DFT results

Compound	System	Method	Remark	ΔE_vac (adsorbate-covered minus adsorbate-free surface) [eV]
amorphous SiO2 with 4.1 OH groups/nm²	adsorbed product of the step O-SiH(NMe2)2* → O-SiH(NMeCH2)* + HNMe2 (earlier: SiH(NMe2)3 binds at O-H and loses NMe2 as HNMe2), coverage 0.69 per nm²	r2SCAN on r2SCAN+rVV10 geometries	one small patch, and a learned potential made the glass; the surface is metastable, as it has a lower form; the product may have lower forms	-0.08